CHCCC* dissociation into CHC* and C2* on Mo(321) was studied in harmonic transition-state theory on RPBE//rev-vdW-DF2, where its log₁₀ of the forward rate constant kf (s⁻¹) at 200 °C equals 9.2, its log₁₀ of the forward rate constant kf (s⁻¹) at 300 °C equals 9.9, its log₁₀ of the forward rate constant kf (s⁻¹) at 400 °C equals 10.4 and its base-10 logarithm of the per-site reverse rate constant in s⁻¹ at 300 °C and unit coverages equals 1.9.
F on O's site next to Mg on Ga's site in β-Ga2O3 [C2/m] (in its lowest form at each charge) was studied in HSE06 hybrid DFT (remark: not checked against measurements), where its charge-state transition level (+1/0) referenced to the VBM equals 0.50 eV, its pressure derivative of the (+1/0) level position above the valence-band maximum equals -8 meV/GPa and its pressure coefficient of the depth of the (+1/0) charge transition level below the conduction band edge equals 54 meV/GPa.
the electron-attachment-induced dissociation of (CH2SiH3)2 gas into the CH2SiH3⁻ anion and neutral CH2SiH3 (parent molecule: 1,4-disilabutane) was studied in r2SCAN-D4//ωB97X-D3(BJ) (remark: not checked against measurements), where its thermodynamic threshold energy at 0 K equals 2.31 eV.
Within DD-PBE0 on HSE06 geometries, a pair made of silicon-site arsenic and a carbon self-interstitial in 4H-SiC (4H polytype, charge 0, spin 1/2, on the hexagonal site of Si, about Cs symmetry, nucleus: C with 4 Si at 1.85 to 1.89 Å, 3.72 Å from the atom with the most spin, mean of 2 alike) is found to have an isotropic HFCC for ¹³C of 25.0 MHz, an axial component b of the carbon-13 hyperfine tensor (A∥ = a + 2b) of 2.33 MHz and a Voronoi atomic spin population ρ of 0.024 electrons.
the gas-phase dissociative electron attachment e⁻ + TaCl4(NHMe) → TaCl4 + NHMe⁻ was studied in PBE0-D3(BJ)//ωB97X-D3(BJ) (remark: not checked against measurements), where its thermodynamic threshold energy at 0 K equals 3.10 eV.
Within r2SCAN meta-GGA, a substitutional gold atom in Ge (charge -1) (remark: rough, as its electronic state depends on the k-points; sensitive to a small gap between the defect's levels) is found to have an on-site spring constant k_min of gold in the most compliant direction of 7.6 eV/Å², a middle eigenvalue of the on-site force-constant matrix of Au of 10.8 eV/Å² and an on-site IFC of Au (stiffest axis) of 11.0 eV/Å².
Within transition-state theory on rev-vdW-DF2//r2SCAN+rVV10, MoCl5 adsorbed on a full inhibitor layer of (3-aminopropyl)triethoxysilane (bound by APTES + H* → SiC7H18NO2* + C2H6O; 1.4 per nm²) on a-SiO2 (4.1 OH/nm²) (1.45 nm² cell) (remark: not checked against measurements; one patch of a glass that a learned potential made; the slab has a lower form; with estimated vibrations) is found to have an Arrhenius activation energy of molecular desorption at 400 °C of 0.47 eV, a log10 of the molecular desorption rate constant in s⁻¹ at 250 °C of 12.0 and a log10 of the molecular desorption rate constant in s⁻¹ at 400 °C of 13.0.
wurtzite GaN with Ca on 4.17% of the cation sites and Zr on 4.17% of the cation sites (stress-free, one quasi-random Ga44Ca2Zr2N48 cell) was studied in r2SCAN+rVV10 (remark: the same calculation in HSE06 missed its lab check), where its computed electronic band gap (counting any defect levels) equals 2.25 eV.
A surface Ir atom (bonded to H and 9 Ir; 0.1 Å above the adsorbate-free surface's top heavy atom) beside reacted Ru(EtCp)2 (split into C14H17Ru (on Ir) and H (on Ir)) on bare (111)-oriented iridium surface (coverage 0.98 per nm²) was studied in r2SCAN ΔSCF on r2SCAN+rVV10 geometries (remark: its lab check passed, but had no case like this; other products may be lower), where its iridium 4f7/2 electron binding energy below the Fermi level after calibration against a single experimental peak equals 60.63 eV, its Ir 4f7/2 binding energy shift relative to the substrate peak equals -0.18 eV, its initial-state component of the Ir 4f7/2 binding energy shift with respect to the substrate line equals -0.38 eV and its Ir 4f7/2 core-level shift from the substrate line (final-state part only) equals 0.20 eV.
Within RPBE, the jump of one host Al atom into a neighboring Al vacancy in Al3Zr [I4/mmm] (2.83 Å jump with fractional vector -0.5, -0.5, 0, from the 4c Al site to an equivalent one, D023 structure) (remark: not checked against measurements) is found to have a forward hop barrier of 0.80 eV.
the scandium rhenium carbide Sc5Re2C7 [Cmmm, #65] (r2SCAN structure, axes c < a < b) was studied in r2SCAN meta-GGA, where its vF (Fermi-surface average) equals 5.08 ×10⁵ m/s.
Within HSE06 on r2SCAN+rVV10 geometries, a 0°-aligned MoS2/MoS2 bilayer (bottom layer AbA, top layer BcB) (at -2% biaxial strain, sites lettered from the bottom, anions in capitals) (remark: not checked against measurements) is found to have a VBM at Γ relative to the vacuum level above of -6.142 eV, a VBM weight on layer 1 from the bottom of 48 %, a VBM weight on layer 2 from the bottom of 52 %, a conduction band edge at a fraction 0.53 of the path from Γ to K with respect to the vacuum level above the slab of -4.055 eV, a fraction of the CBM state localized on layer 1 from the bottom of 57 % and a fraction of the CBM state localized on layer 2 from the bottom of 43 %.
gaseous ReBr (name: rhenium monobromide) was studied in binary-encounter-Bethe (BEB) theory on Hartree-Fock orbitals with an ωB97M-V threshold (remark: not checked against measurements; Hartree-Fock's electronic state may differ from DFT's; a ground state's spin is unsure), where its maximum total electron ionization cross section σ_max equals 9.63 Å² and its E(σ_max) for electron-impact ionization equals 60 eV.
A Zn atom (bonded to 5 O; 3.78 Å from the defect) at an O vacancy (charge +2; the missing O was bonded to 3 In and 1 Ga; nearest metals Ga at 2.2 Å, In at 2.2 Å, In at 2.3 Å, In at 2.6 Å and Ga at 3.4 Å) in InGaZnO4 (amorphous) was studied in HSE06 on r2SCAN geometries (remark: such values missed their lab check; a learned potential made the glass), where its electric quadrupole interaction constant C_Q(⁶⁷Zn) equals -12.3 MHz.
An O atom (bonded to 4 In; 3.86 Å from the defect) at an O vacancy (charge 0; the missing O was bonded to 2 In and 1 Zn; nearest metals In at 1.7 Å, In at 1.9 Å, Zn at 2.1 Å, In at 3.4 Å and In at 3.5 Å) in non-crystalline In–Ga–Zn oxide with [In]:[Ga]:[Zn] = 10:1:1 was studied in r2SCAN meta-GGA (remark: not checked against measurements; a learned potential made the glass; it may ionize in a larger cell; with the core hole its sign may differ), where its initial-state O 1s core-level binding energy shift relative to the O average in the defect-free film equals -0.01 eV and its initial-state chemical shift of the O 1s XPS binding energy from the same atom's defect-free value equals -0.07 eV.
the reaction Rh(C2H4)2Cp(g) + 3/2 Al(CH3)2Cl(g) → RhAl(s) + 1/2 AlCl3(g) + CpH(g) + 2 C2H4(g) + 3/2 C2H2(g) + 5/2 H2(g) was studied in CCSD(T) with measured sublimation enthalpies and rev-vdW-DF2's formation energy of the solid, where its reaction enthalpy at 298 K equals 2.50 eV.
Within HISS, one F atom replacing one O atom in amorphous In-Ga-Zn oxide (In:Ga:Zn atomic ratio 4:1:1) (at an O site originally bonded to Zn at 1.96 Å, In at 2.09 Å, In at 2.14 Å, In at 2.20 Å) (remark: a learned potential made the glass; not checked against measurements; one site in one model) is found to have a reaction energy for filling the oxygen vacancy with ½F2 (charge state 0 → +1, Fermi level at the CBM, negative if favorable) of -5.05 eV and a reaction energy for filling the oxygen vacancy with ½F2 (charge state +2 → +1, Fermi level at the CBM, negative if favorable) of -4.69 eV.
Within r2SCAN meta-GGA, intermetallic CaCdSn [P-62m, #189] (r2SCAN structure) is found to have a product of bulk resistivity and electron mean free path for current along a, with constant mean free path of 115 ×10⁻¹⁶ Ω m², a resistivity–mean free path product for transport along c, constant-λ approximation of 164 ×10⁻¹⁶ Ω m² and a ρ×λ figure of merit (constant mean free path, from the isotropic average of the conductivity tensor) of 127 ×10⁻¹⁶ Ω m².
vacancy-compensated N-doped HfO2 in the antipolar Pbca phase (anion sites 9.38% N, O sites 4.69% vacant) (stress-free, Hf32O55N6 cell) was studied in r2SCAN+rVV10, where its Bader charge of Hf (average) equals 2.69 e, its Bader charge of O (average) equals -1.37 e and its Bader charge of N (average) equals -1.80 e.
the product complex of the gas-phase abstraction MoO2F2 + SiH3 → MoO2F + SiH3F (doublet) was studied in PBE0-D3(BJ)//ωB97X-D3(BJ) (remark: not checked against measurements), where its enthalpy change from the free reactants at 298 K equals -107.8 kJ mol⁻¹.
the clean Ru(0001) surface after uptake of 11.9 N atoms/nm² (0.76 nm² cell) was studied in r2SCAN+rVV10 (remark: a rebuilt layer, which a real surface needn't reach; from a provisional projection), where its mean ICOHP per N-Ru bond, added N with 3 Ru neighbors equals -5.02 eV and its ⟨ICOBI⟩(N–Ru), added N, CN_Ru = 3 equals 0.75.
Within rev-vdW-DF2//r2SCAN+rVV10, the reaction O-H* + HfCp(NMe2)3 → O-Hf(C5H5)(NMe2)2* + HNMe2 (HfCp(NMe2)3 = (cyclopentadienyl)tris(dimethylamido)hafnium) at a full inhibitor layer of benzenethiol (bound by PhSH + OH* → C6H5S* + H2O; 4.2 per nm²), less one molecule per cell, on a-HfO2 (6.7 OH/nm²) (1.19 nm² cell) (remark: not checked against measurements; a surface atom is drawn up, over an unknown barrier; one patch of a glass that a learned potential made) is found to have a ΔE_rxn (separated reactants → adsorbed products) of -0.50 eV and an overall energy change of reaction from isolated reactants to isolated products of -0.10 eV.
A Zn atom (neighbours O at 1.93, 2.00 and 2.03 Å; H at 1.66 Å; nearest metal Zn at 2.57 Å; 1.66 Å from the defect) at interstitial H (charge -1; as H on metal; nearest metals Zn at 1.7 Å, Zn at 1.8 Å, Ga at 2.2 Å, Zn at 2.9 Å and Zn at 3.1 Å) in non-crystalline In–Ga–Zn oxide with [In]:[Ga]:[Zn] = 1:1:2 was studied in r2SCAN ΔSCF (remark: not checked against measurements; a learned potential made the glass; usually not the lowest form at this charge; includes a lasting rearrangement of the glass; without the cell's charged background, about 0.2 eV higher per unit of positive charge), where its Zn 2p core-level shift (CLS) from the mean Zn binding energy in the pristine film equals 0.24 eV.
the gas-phase reaction AlHMe2 → AlMe2 + H was studied in a collision-limit estimate on ωB97M(2)//PBE0-D3(BJ) (remark: not checked against measurements), where its upper-limit estimate of log10(k∞ / s⁻¹) at T = 200 °C equals -23.1, its upper-limit estimate of log10(k∞ / s⁻¹) at T = 300 °C equals -16.2 and its upper-limit estimate of log10(k∞ / s⁻¹) at T = 400 °C equals -11.4.